r²SCAN gives monoclinic N₆Nb₄TiZr (space group C2, monoclinic) (at a pressure of 3 GPa) a distance from titanium to the furthest atom in its first coordination sphere of 2.151 Å and a ΔV/V of -0.990 %.